DFT results

Compound	Space group	Case	Functional	Remark	Result
V4MoAl	No. 123	at 6 GPa	GGA-PBEsol	-	mean atomic volume 13.2 Å^3/atom
FrCsPb2F6	Fm-3m	-2.4% biaxial strain in the (111) plane	GGA-PBEsol	-	calculated minimum direct band gap 2.464 eV
Mg2AgAlSe4	No. 121	-	HSE	-	calculated energy gap 2.87 eV
Y2PdPtAu2Ag2	No. 21	-	SG4	-	electronic DOS in a window of about ±0.4 eV centered on the Fermi energy 0.378 states/eV per atom; mixing energy relative to YPdAuAg and YPtAuAg in the I-4m2 structure -1.205 meV atom⁻¹
TaNb6Pd	No. 139	-	DFT-LDA	-	mean atomic volume 16.8 Å^3/atom
MoW3O12	Pm	-	r²SCAN	without LO-TO splitting	highest Γ-point phonon frequency 1051 cm⁻¹
Mn2AlGe	No. 107	-	GGA-PBEsol	-	electronic DOS in a window of about ±0.2 eV centered on the Fermi energy 0.630 states/eV per atom; Fermi-surface average of vF 2.030 10⁵ m/s; modulus of rigidity (Hill average) 97.48 GPa; E_VRH 245.1 GPa; elastic stiffness coefficient c11 328.4 GPa; elastic stiffness coefficient c12 58.23 GPa
Cs2RbRhF6	No. 148	+2.25% shear, axes [11-20] and [0001]	DD-r2SCANH	-	calculated minimum direct band gap 8.056 eV